Calculations on the gas-phase dissociative electron attachment e⁻ + TaCl2(OH) → TaCl(OH) + Cl⁻ with B2GP-PLYP-D3(BJ)//ωB97X-D3(BJ) (remark: not checked against measurements; a ground state's spin is unsure) yield a thermochemical threshold energy at 0 K of 1.44 eV.